SnHfS₄ (Cmmm) ((001) biaxial strain, ε∥ = +1.5%, ε⊥ = 0) was studied in DFT-PBEsol, where its near-Fermi-level density of states (DOS, window half-width ≈ 0.2 eV) equals 0.071 states/eV per atom, its ΔE vs. the undeformed cell equals 5.004 meV/atom and its average in-plane normal stress (+ tensile, − compressive) equals 2.380 GPa.
Within DFT (LDA), Pt2Si (P63/mmc) (at 20 GPa) is found to have a near-Fermi-level density of states (DOS, window half-width ≈ 0.2 eV) of 0.432 states/eV per atom.
Within DFT-PBE, NiPdCoFe (Pmmm) ((100) biaxial strain, ε∥ = +3%, ε⊥ = 0) is found to have a near-Fermi-level density of states (DOS, window half-width ≈ 0.2 eV) of 0.729 states/eV per atom, a spin polarization around the Fermi energy of -56.74 % and a largest on-site spin moment of 2.905 μB.
Ni₃Co₃Mg₂C₂ (P4mm) was studied in DFT (LDA), where its near-Fermi-level density of states (DOS, window half-width ≈ 0.2 eV) equals 0.622 states/eV per atom and its relative energy E_rel (reference: P4̄m2 ordering) equals -5.993 meV/atom.
CuBi (P63/mmc) was studied in DFT-PBEsol, where its near-Fermi-level density of states (DOS, window half-width ≈ 0.2 eV) equals 0.398 states/eV per atom and its average electron speed at the Fermi level equals 8.931 10⁵ m/s.
Within PBE+D3+SOC, ordered Sn₀.₃₇₅Si₀.₁₂₅Ge₀.₅ (P3m1) is found to have a near-Fermi-level density of states (DOS, window half-width ≈ 0.2 eV) of 0.080 states/eV per atom.
Sn₂CGe (P3m1) was studied in DFT-PBE, where its near-Fermi-level density of states (DOS, window half-width ≈ 0.2 eV) equals 0.225 states/eV per atom.
Within DFT-PBEsol, BaSnO2S (P4/mmm) (at 1.5 GPa) (remark: doubtful) is found to have a near-Fermi-level density of states (DOS, window half-width ≈ 0.2 eV) of 0.094 states/eV per atom.
hcp cadmium (P6₃/mmc) (P = 1.5 GPa) was studied in DFT (LDA), where its near-Fermi-level density of states (DOS, window half-width ≈ 0.2 eV) equals 0.221 states/eV per atom and its average electron speed at the Fermi level equals 14.09 10⁵ m/s.
Within revPBE, SnSrS₃ (Amm2) (P = 4.5 GPa) is found to have a near-Fermi-level density of states (DOS, window half-width ≈ 0.2 eV) of 0.220 states/eV per atom.
SnNi₂Hf₂ (P4/mbm) (-0.5% strain applied along the [001] axis) was studied in DFT-PBE, where its near-Fermi-level density of states (DOS, window half-width ≈ 0.2 eV) equals 0.441 states/eV per atom, its ΔE vs. the undeformed cell equals 0.168 meV/atom and its axial stress under uniaxial loading (tensile positive) equals -0.591 GPa.
rocksalt mercury telluride (Fm3̄m) was studied in DFT (r2SCAN), where its near-Fermi-level density of states (DOS, window half-width ≈ 0.2 eV) equals 0.536 states/eV per atom and its average electron speed at the Fermi level equals 8.396 10⁵ m/s.
Within DFT-PBEsol, Hf₂TiC₂N (I4mm) (uniaxial strain ∥ [110]: -4.5%, transverse dimensions constant) is found to have a near-Fermi-level density of states (DOS, window half-width ≈ 0.2 eV) of 0.230 states/eV per atom, a ΔE vs. the undeformed cell of 50.13 meV/atom and an axial stress under uniaxial loading (tensile positive) of -34.18 GPa.
Within DFT-PBEsol, rock-salt ScS (Fm-3m) (+4.5% biaxial strain in the (111) plane) is found to have a near-Fermi-level density of states (DOS, window half-width ≈ 0.2 eV) of 0.505 states/eV per atom, an average electron speed at the Fermi level of 7.240 10⁵ m/s, a ΔE vs. the undeformed cell of 30.44 meV/atom and an average in-plane normal stress (+ tensile, − compressive) of 6.482 GPa.
CrZr₂N (P6₃/mmc) was studied in DFT (r2SCAN), where its near-Fermi-level density of states (DOS, window half-width ≈ 0.2 eV) equals 0.494 states/eV per atom, its spin polarization around the Fermi energy equals 8.06 % and its largest on-site spin moment equals 2.949 μB.
Within r²SCAN+rVV10, Ta₂S₅ (Cmmm) is found to have a near-Fermi-level density of states (DOS, window half-width ≈ 0.2 eV) of 0.503 states/eV per atom.
Within r²SCAN+rVV10, Al₂AgPd₄Li (R3̄m) is found to have a near-Fermi-level density of states (DOS, window half-width ≈ 0.2 eV) of 0.370 states/eV per atom.
Within DFT (LDA), MgCo₄Ge (P6̄m2) (P = 15 GPa) is found to have a near-Fermi-level density of states (DOS, window half-width ≈ 0.2 eV) of 1.545 states/eV per atom, a spin polarization around the Fermi energy of -56.89 % and a largest on-site spin moment of 1.061 μB.
Ni₃TaGeSi₃ (Pm) (-0.75% biaxial strain parallel to (001)) was studied in DFT-PBEsol, where its near-Fermi-level density of states (DOS, window half-width ≈ 0.2 eV) equals 0.405 states/eV per atom, its ΔE vs. the undeformed cell equals 1.095 meV/atom and its average in-plane normal stress (+ tensile, − compressive) equals -1.692 GPa.
body-centered cubic potassium was studied in revPBE, where its near-Fermi-level density of states (DOS, window half-width ≈ 0.2 eV) equals 0.771 states/eV per atom, its average electron speed at the Fermi level equals 8.295 10⁵ m/s, its ħω_p (directional average) equals 4.027 eV and its ρ0λ averaged over transport directions equals 23.58 10⁻¹⁶ Ω m². As measured, it has a plasma energy of 3.9 eV.
MoHf₂N₃ (P3̄m1) ((0001) biaxial strain, ε∥ = +2.4%, ε⊥ = 0) was studied in DFT (r2SCAN), where its near-Fermi-level density of states (DOS, window half-width ≈ 0.2 eV) equals 0.469 states/eV per atom and its average in-plane normal stress (+ tensile, − compressive) equals 11.86 GPa.
ordered Sn₀.₂₅Ge₀.₇₅ (P4̄m2) (+1% biaxial strain parallel to (100)) was studied in optB88-vdW, where its near-Fermi-level density of states (DOS, window half-width ≈ 0.2 eV) equals 0.088 states/eV per atom, its ΔE vs. the undeformed cell equals 1.806 meV/atom and its average in-plane normal stress (+ tensile, − compressive) equals 1.034 GPa.
Within SCAN, gallium arsenide (GaAs) (P6₃/mmc) (remark: doubtful) is found to have a near-Fermi-level density of states (DOS, window half-width ≈ 0.2 eV) of 0.076 states/eV per atom.
Al₂CuNi (P4/mmm) (-2% biaxial strain parallel to (001)) was studied in DFT-PBE, where its near-Fermi-level density of states (DOS, window half-width ≈ 0.2 eV) equals 0.221 states/eV per atom, its average electron speed at the Fermi level equals 8.930 10⁵ m/s, its ΔE vs. the undeformed cell equals 4.847 meV/atom and its average in-plane normal stress (+ tensile, − compressive) equals -3.027 GPa.
ordered Ta₀.₅Nb₀.₅P (Pmm2) was studied in DFT (r2SCAN), where its near-Fermi-level density of states (DOS, window half-width ≈ 0.2 eV) equals 0.095 states/eV per atom.
Within DFT-PBE, ZrC (P63/mmc) is found to have a near-Fermi-level density of states (DOS, window half-width ≈ 0.2 eV) of 0.286 states/eV per atom.
Within DFT (LDA), Si₂CGe (R3m) (+1% biaxial strain parallel to (0001)) is found to have a near-Fermi-level density of states (DOS, window half-width ≈ 0.2 eV) of 0.196 states/eV per atom.
SnPtLu (P6̄2m) was studied in DFT (LDA), where its near-Fermi-level density of states (DOS, window half-width ≈ 0.2 eV) equals 0.349 states/eV per atom.
Within DFT (LDA), PtCoRuSi₆ (P3m1) is found to have a near-Fermi-level density of states (DOS, window half-width ≈ 0.2 eV) of 0.352 states/eV per atom.
Within DFT (r2SCAN), titanium monosilicide (TiSi) (Cmmm) (+2% biaxial strain parallel to (100)) is found to have a near-Fermi-level density of states (DOS, window half-width ≈ 0.2 eV) of 0.548 states/eV per atom and an average in-plane normal stress (+ tensile, − compressive) of 3.853 GPa.
Ni₃PSn₂Cl (R3m) (-1% strain applied along the [112̄0] axis) was studied in DFT-PBE, where its near-Fermi-level density of states (DOS, window half-width ≈ 0.2 eV) equals 0.492 states/eV per atom, its ΔE vs. the undeformed cell equals 0.439 meV/atom and its axial stress under uniaxial loading (tensile positive) equals -0.778 GPa.
Within DFT (LDA), GeSi4C4Sn (Imm2) (+1% biaxial strain in the (001) plane) is found to have a near-Fermi-level density of states (DOS, window half-width ≈ 0.2 eV) of 0.092 states/eV per atom and an average in-plane normal stress (+ tensile, − compressive) of 2.945 GPa.